DFT results

AgInTe2 (Pna21), Zn substituting for In, 1 in 8 by PET-OMat-S (machine-learned potential) → substitution energy E_sub 0.19 eV
CaGaInPd2, slab model of the (100) surface, about 9 Å thick, orientation given in the ordered crystal's axes, with aluminum in place of the outermost gallium by N12 → electronic density of states near the Fermi level (within about 0.2 eV) 0.515 states/eV per atom
(100)-oriented Ag2RhZn5 surface (I4/mmm), 9.8 Å thick by HSE06 hybrid DFT → calculated bandgap energy 0.00 eV
AuSnInSe3 (Cmcm), (110) surface, 11.5 Å film by GAM → E_vac − E_VBM 5.20 eV